We ran r2SCAN meta-GGA on an As-on-Sb substitution in Zn3SbI3 (Pm) (1/4 substitution) and found that its substitution energy is -0.50 eV.